First-principles data

| formula | symmetry | system | functional | remark | result |
|---|---|---|---|---|---|
| clean, distorted cubic TaN(100) surface | - | Ru atom (bonded to 7 C, and to Ta of the surface) of intact adsorbed Ru(EtCp)2, coverage = 0.65/nm2 | PBEsol ΔSCF on r2SCAN+rVV10 geometries | its lab check passed, but had no case like this; the thin slab distorts; the surface is metastable, as it has a lower form; a lower magnetic state wasn't used; partly dissociated, with a bond stretched by over 18%; the slab is probably too thin, so it may be 0.4 eV off; its calibration, in a metal, may not carry over; a bond of the surface opens; less sure for a transition metal in a compound | Ru 3d5/2 BE (vs. EF, one-point calibration to experiment) 279.44 eV |
| H₃O⁺ acid hydrolysis of the Si-H bond in Si(SiH₃)₂(OH)-H in aqueous solution (Si cluster model) | - | extra explicit H2O: 3, etchant: 1 mol/L, pathway: direct, no adduct | ωB97M-V/SMD//B3LYP-D4 | this method missed its lab check; probably too high, as the hydronium must stay beside the bond | G(reactant complex) − G(separated reactants) at 25 °C 29.8 kJ/mol; Gibbs free energy of activation for Si–O bond formation, Si–H bond cleavage and 2 H transfers at 25 °C relative to the separated reactants 115.4 kJ/mol; Gibbs energy ΔG of the post-reactive complex relative to the reactants at infinite separation (25 °C) -34.1 kJ/mol |
| parallel bilayer MoSi₂N₄, AbBcBbA BcCaCcB → AbBcBbA CaAbAaC sliding | - | P = 4 GPa along the layer normal, ABC notation starting at the bottom, uppercase for anion sites | optB86b-vdW | not checked against measurements | shear-type domain boundary energy (Frenkel-Kontorova) 2.240 eV/nm; line energy of a tensile domain wall in the Frenkel-Kontorova model 3.756 eV/nm; FK-model width of a tensile domain boundary 8.25 nm |
| wurtzite AlN | P63mc | Ca on Al's site next to Sc on Al's site, charge 0, spin 1/2, about C1 symmetry, nucleus: Al with 4 N at 1.86 to 1.90 Å, 1.9 Å from the atom with the most spin | PBEsol on HSE06 geometries | - | quadrupole coupling constant CQ(²⁷Al) 5.03 MHz; net spin within the atom's Voronoi cell -0.002 electrons |
| adsorbate-free monoclinic ZrO₂(1̄11) surface | - | ordered monolayer of the carboxylic acid C13H10O2 (R-COOH → RCOO* + H*, R = biphenyl-4-yl, H* on a surface anion), 2.25 molecules/nm², 1 per cell | r2SCAN+rVV10 on rev-vdW-DF2 geometries | not checked against measurements | energy change per molecule on reaction of the gas with the uncoated surface (negative if energy is released) -3.13 eV |
| amorphous In-Ga-Zn oxide (In:Ga:Zn = 3:1:1) | - | metal with a share of the trapped electrons at an O vacancy (charge 0) | LAK ΔSCF on r2SCAN geometries | not checked against measurements; a learned potential made the glass; some sites may ionize in a larger cell; some sites include a lasting rearrangement of the glass | mean Ga 2p core-level binding-energy shift over 11 Ga sites (relative to the Ga mean in the defect-free film) -0.27 eV; lowest shift in Ga 2p core-electron binding energy (ΔCEBE) among 11 gallium sites, measured from the gallium mean in the defect-free film -0.69 eV; highest gallium 2p binding-energy shift among the 11 sites occupied by gallium, with that element's mean in the defect-free film taken as zero 0.42 eV; 1σ spread of the Ga 2p core-level binding-energy shift over 11 sites where that atom is Ga 0.35 eV; Ga 2p ⟨ΔEb⟩ over the 7 sites with bonds to 3 O (zero at the mean Ga binding energy of the film without defects) -0.43 eV; Ga 2p ⟨ΔEb⟩ over the 4 sites with bonds to 4 O (zero at the mean Ga binding energy of the film without defects) -0.01 eV |
| GaAs (gallium arsenide) | - | Mn_Ga, charge 0, spin 2, about C3v symmetry, nucleus: As with 3 Ga at 2.43 to 2.44 Å and 1 Mn at 2.50 Å, 2.5 Å from the atom with the most spin, mean of 3 alike | DD-PBE0 on HSE06 geometries | the isotropic part lacks core polarization | isotropic part of the ⁷⁵As hyperfine interaction 9.50 MHz; b(⁷⁵As) (anisotropic hf term, A∥ = a + 2b) -2.79 MHz |
| surface obtained by adding 4.8 S atoms per nm² to bare Mo(110) | - | recoil ejection of MoS from the surface, outward normal recoil on the MoS moiety as a whole, bridging ligands shared with neighbours included, surface coordination 10 Mo-Mo/1 Mo-S/2 S-Mo, Mo 1.74 Å down from the highest atom, 0.84 nm² surface cell, 0 K, 11.47 eV, one trajectory | r2SCAN molecular dynamics | - | MoS height at 131.94 fs relative to its initial position 3.53 Å; MoS height at 166.96 fs relative to its initial position 4.03 Å; MoS height at 208.21 fs relative to its initial position 4.52 Å |